Computed values

Crystal & System & Method & Remark & Result \\
\hline
H at an interstitial site in low-density amorphous InGaZnO4, ρ = 5.24 g cm⁻³ & mean over O[1In+2Zn] environments & DFT (r2SCAN) & a learned potential made the glass; not checked against measurements & energy relative to the average O site (charge +1) -0.38 eV \\
amorphous indium gallium zinc oxide (In:Ga:Zn = 3:2:1 in atomic ratio) with interstitial hydrogen & mean over O[2In+1Ga] environments & DFT (r2SCAN) & a learned potential made the glass; not checked against measurements & energy relative to the average O site (charge +1) -0.14 eV \\
V_O in amorphous In-Ga-Zn-O (In:Ga:Zn = 3:1:1 at. ratio) & mean over O[3In+1Ga] environments & DFT (r2SCAN) & a learned potential made the glass; not checked against measurements & energy relative to the average O site (charge +2) 0.08 eV \\
interstitial hydrogen in amorphous indium gallium oxide (In:Ga = 2:1) & mean over O[2In+1Ga] environments & DFT (r2SCAN) & a learned potential made the glass; not checked against measurements & energy relative to the average O site (charge +1) -0.19 eV \\
V_O in amorphous In-Ga-Zn-O (In:Ga:Zn = 1:1:4 at. ratio) & mean value for oxygen positions surrounded by 1 In, 1 Ga and 1 Zn & DFT (r2SCAN) & a learned potential made the glass; not checked against measurements & energy relative to the average O site (charge +2) -0.05 eV \\
interstitial hydrogen in amorphous indium zinc oxide (In:Zn = 5:1) & average for O sites with 4 In nearest neighbors & DFT (r2SCAN) & a learned potential made the glass; not checked against measurements & energy relative to the average O site (charge +1) 0.16 eV \\
amorphous indium gallium zinc oxide (In:Ga:Zn = 2:1:2 in atomic ratio) with interstitial hydrogen & mean over O[2Ga+1Zn] environments & DFT (r2SCAN) & a learned potential made the glass; not checked against measurements & energy relative to the average O site (charge +1) 0.15 eV \\